Q: What does DFT (PBEsol) give for Ba5 S2 Se4 Sr1 in No. 12?
A: The hole effective mass (harmonic mean over directions) is 0.482 m0, the polycrystalline shear modulus in the Voigt-Reuss-Hill approximation is 24.53 GPa, the Hill-averaged Young's modulus is 61.79 GPa, the maximum phonon frequency at Γ (simulation cell) is 196.0 1/cm, the Ba$_3$SSe$_2$–Sr$_3$SSe$_2$ mixing energy (Immm endmembers as reference) is 8.261 meV atom⁻¹ and the Poisson's ratio ν$_H$ in the Hill approximation is 0.259.

Q: What does r2SCAN+rVV10 give for Bi3 Fe2 Ni2 Sb1 Zr4 in No. 5?
A: The theoretical minimum direct band gap is 1.146 eV.

Q: What does rVV10 give for Hf1 Re1 Se2 Te2 in No. 187?
A: The incompressibility is 39 GPa.

Task: estimate the HSE12 result for YAgSe2 in C2/m (+0.5% biaxial strain in the (010) plane).
Answer: theoretical band-gap energy 2.96 eV